Computed values

1. aqueous reaction of water with the SiO2 model cluster Si(OH)3-OSiH3 that breaks the Si–O bond, in neat water with 3 additional explicit waters, associative route: ωB97M-V/C-PCM//B3LYP-D4 (remark: this method missed its lab check; the change with temperature is unreliable) log10 of the Eyring rate per bond in s⁻¹ (80 °C, in pure water) -2.5, log10 of the Eyring rate per bond in s⁻¹ (160 °C, in pure water) -1.5
2. diamond-cubic Ge, Te on a lattice site, at the measured lattice, charge +2, atom: Ge with 3 Ge at 2.45 Å and 1 Te at 2.71 Å, 2.7 Å from the defect: r²SCAN Bader charge of Ge (ground state) 0.09 e, change in the Bader charge of Ge (from the perfect crystal) 0.09 e